Computed values

hybrid DFT (HSE06) predicts that the tetragonal La1 Rh4 Sn6(001) surface in I-42m, tetragonal (14.4 Å film) has a DOS within ~0.2 eV of EF of 0.418 states/eV per atom.